DFT results

Formula; Symmetry; Functional; Result
barium zinc silicide Ba2Zn6Si3; #189; r2SCAN; "Bader partial charge averaged over Ba sites 1.21 e; Bader partial charge averaged over Zn sites 0.01 e; Bader partial charge averaged over Si sites -0.83 e"
zirconium copper arsenide Zr2Cu4As5; #139; r2SCAN; "Bader partial charge averaged over Zr sites 1.68 e; Bader partial charge averaged over Cu sites 0.20 e; Bader partial charge averaged over As sites -0.83 e"
Cs2Co(SO4)2·6H2O Tutton's salt; -; r2SCAN+U; "Bader partial charge averaged over Cs sites 0.91 e; Bader partial charge averaged over Co sites 1.49 e; Bader partial charge averaged over H sites 0.64 e; Bader partial charge averaged over S sites 4.06 e; Bader partial charge averaged over O sites -1.37 e"
NaEuAg2In4; Amm2; r2SCAN; "Bader partial charge averaged over Na sites 0.81 e; Bader partial charge averaged over Eu sites 1.27 e; Bader partial charge averaged over Ag sites -0.72 e; Bader partial charge averaged over In sites -0.16 e"
Rh4La2SbAs3; #115; r2SCAN; "Bader partial charge averaged over La sites 1.59 e; Bader partial charge averaged over Rh sites -0.58 e; Bader partial charge averaged over Sb sites 0.23 e; Bader partial charge averaged over As sites -0.36 e"
Cs6OBr3; #167; r2SCAN+rVV10; "Bader partial charge averaged over Cs sites 0.73 e; Bader partial charge averaged over O sites -1.46 e; Bader partial charge averaged over Br sites -0.86 e"
Ca2CoRhSn4 intermetallic; #38; r2SCAN; "Bader partial charge averaged over Ca sites 1.36 e; Bader partial charge averaged over Co sites -0.61 e; Bader partial charge averaged over Rh sites -1.17 e; Bader partial charge averaged over Sn sites -0.23 e"
Mg4Se3S; #221; r2SCAN; "Bader partial charge averaged over Mg sites 1.70 e; Bader partial charge averaged over Se sites -1.69 e; Bader partial charge averaged over S sites -1.71 e"
Y8Pd24Al intermetallic; #221; r2SCAN; "Bader partial charge averaged over Y sites 1.76 e; Bader partial charge averaged over Pd sites -0.67 e; Bader partial charge averaged over Al sites 1.91 e"
HfZnAl4 intermetallic; #65; r2SCAN; "Bader partial charge averaged over Hf sites 0.86 e; Bader partial charge averaged over Zn sites -0.64 e; Bader partial charge averaged over Al sites -0.05 e"
InLiSiF6; #149; r2SCAN; "Bader partial charge averaged over Li sites 0.92 e; Bader partial charge averaged over In sites 0.99 e; Bader partial charge averaged over Si sites 3.41 e; Bader partial charge averaged over F sites -0.89 e"
K2Fe2O7B2; #150; r2SCAN+U; "Bader partial charge averaged over K sites 0.88 e; Bader partial charge averaged over Fe sites 1.85 e; Bader partial charge averaged over B sites 2.41 e; Bader partial charge averaged over O sites -1.47 e"
CH4NaO7P2Sm; #14; r2SCAN+rVV10; "Bader partial charge averaged over Na sites 0.90 e; Bader partial charge averaged over Sm sites 2.33 e; Bader partial charge averaged over H sites 0.35 e; Bader partial charge averaged over C sites -1.37 e; Bader partial charge averaged over P sites 3.69 e; Bader partial charge averaged over O sites -1.52 e"
Ni5Rh2Pd2; P-1; r2SCAN; "Bader partial charge averaged over Ni sites 0.18 e; Bader partial charge averaged over Rh sites -0.19 e; Bader partial charge averaged over Pd sites -0.27 e"
UPdPt6 intermetallic; #123; r2SCAN; "Bader partial charge averaged over U sites 1.80 e; Bader partial charge averaged over Pd sites 0.10 e; Bader partial charge averaged over Pt sites -0.32 e"
sodium yttrium fluoride NaYF4; #123; r2SCAN; "Bader partial charge averaged over Na sites 0.91 e; Bader partial charge averaged over Y sites 2.41 e; Bader partial charge averaged over F sites -0.83 e"